gas-phase dissociation ReO2(NMe2) → ReO2 + NMe2 | CCSD(T)//ωB97X-D3(BJ) (remark: not checked against measurements; some of this molecule's thresholds have a large triples correction) | bond dissociation energy at 0 K 4.54 eV